DFT results

SrAg₂S₂ (I4₁/amd, tetragonal), uniaxial strain ε = -1% along [110]
functional: M08-SO
computed band gap: 4.80 eV